At the HISS level, HfS2BrCl (P1) (remark: doubtful: it includes the strain energy of another functional's geometry) shows a HfS2Br2–HfS2Cl2 mixing energy (P-1 endmembers as reference) of 2.909 meV atom⁻¹.